compound	space group	system	theory	remark	result
Zn₅Zr₄Hf	P4/mmm	(110) facet, 4.6 Å slab	optB88-vdW	-	work function Φ 4.17 eV
HgCu₂SiSTe₃	Cm	Sb on the Te site (site 1 of 2), 1/12 substitution	DFT-LDA	-	energy of substitution 0.65 eV
SnInPd₆	P6̄m2	-	DFT (r2SCAN)	-	mean atomic volume 16.1 Å³ per atom
Al₄Ga₃ZnLa₂	P4̄m2	Si on the Ga site (5-fold site), 1/12 substitution	DFT (r2SCAN)	-	lattice parameter a 4.375 Å; lattice parameter c 10.59 Å; mean dopant–neighbour distance over the 5 closest atoms 2.573 Å; relative change in volume per atom -0.164 %
CoSeS	P2₁3	-	v2-sregTM	-	near-Fermi-level density of states (DOS, window half-width ≈ 0.4 eV) 0.777 states/eV per atom
Pt7Au2	P-31m	(0001) surface, 6.9 Å film	vdW-DF-C09	doubtful: it includes the strain energy of another functional's geometry	surface energy 2.29 J/m²
CaAl2Se4	I422	(100) surface, 3.7 Å film	DFT (r2SCAN)	-	surface energy 0.22 J/m²
Pd₂Ca₂Ge	C2/c	(100) facet, 9.4 Å slab	MACE-MPA-0 (machine-learned potential)	-	surface energy 0.79 J/m²
AlCdAsS	R3m	-	AFQMC	-	cohesive energy (E_coh) 3.407 eV atom⁻¹
CoSc₂SiGe	C2/m	Hf on the Sc site (6-fold site), 1/12 substitution	hybrid DFT (HSE06)	-	energy of substitution 0.28 eV
SnIn₂Pd₄Ca	R3̄m	Ge on the Sn site, 25% Ge doping	hybrid DFT (HSE06)	-	near-Fermi-level density of states (DOS, window half-width ≈ 0.4 eV) 0.284 states/eV per atom
LuLiSTe	P3m1	(112̄0) facet, 10.2 Å slab	hybrid DFT (HSE06)	-	average nearest-neighbor distance 2.530 Å; geometric slab thickness excluding atomic radii 8.885 Å; closest atom–atom distance 2.330 Å
GaIn₃ScN₅	Imm2	(100) facet, 5.2 Å slab	DFT (r2SCAN)	doubtful: the cells may differ in a second way, such as a distortion that only some of them made, so their differences needn't come from the stated change	surface energy 1.64 J/m²
VMoSe₄	P6̄m2	-	r2SCAN+D3(BJ)	-	near-Fermi-level density of states (DOS, window half-width ≈ 0.4 eV) 0.177 states/eV per atom; spin polarization ratio near the Fermi energy 8.13 %; largest on-site spin moment 1.110 μ_B
TaCa₃N₃	Cmcm	(001) facet, 12.7 Å slab	HISS	-	electron affinity (EA) 2.68 eV
CoUSr₂O₆	Fm3̄m	-	hybrid DFT (HSE06)	-	ΔEf -2.73 eV atom⁻¹
4H-PbI2	P63mc	sheet, 4 layers	HSE06@PBE	-	electron affinity (EA) 3.68 eV
Al₄Zn₄Ag₃	P1̄	-	DFT (r2SCAN)	-	lattice parameter a 4.970 Å; lattice parameter b 6.244 Å; lattice parameter c 6.362 Å; D_calc 6.659 g/cm³; average nearest-neighbor distance 2.708 Å; closest atom–atom distance 2.665 Å
SnSi3	P-4m2	-	DFT (r2SCAN)	-	mean atomic volume 23.4 Å³ per atom
InAl5As6	C2	-	TM	-	computed width of the largest electronic gap close to EF 1.466 eV; computed electronic gap between occupied and empty levels 1.466 eV
ZnInPO	Pmc21	-	DFT (PBEsol)	-	near-Fermi-level density of states (DOS, window half-width ≈ 0.4 eV) 0.104 states/eV per atom
WMoCrC3	P3m1	(11-20) surface, 8.5 Å film	hybrid DFT (HSE06)	-	computed band gap 0.00 eV
CuH₆N₂Br	C2/c	Ge on the N site, 1/12 substitution	HSE06+D3(BJ)	-	computed width of the largest electronic gap close to EF 3.412 eV; computed electronic gap between occupied and empty levels 0.000 eV
Ga₂Pt₂ScCa	P3̄m1	neutral antisite Sc on the Pt sublattice, supercell of 36 atoms	DFT (r2SCAN)	-	average outward displacement of the defect's nearest neighbors 0.118 Å; maximum host-atom displacement 0.451 Å